DFT results

According to HISS, hydrogen interstitial (H_i) in low-density amorphous InGaZnO₄, density 4.75 g/cc (realization no. 7 of the 168-atom cell) (remark: a learned potential made the glass; the activation energy is too high, to judge by measurements) has an E_m (long-range, from the deepest site), q = +1 of 1.51 eV.